First-principles data

Bi3AsS3 (P21/m) / DFT-HSE06 (remark: without spin-orbit coupling) / theoretical band gap 0.69 eV
tetragonal PbTb2O (P4/nmm) / DFT-HSE06 (remark: 4f levels left out) / theoretical band gap 0.00 eV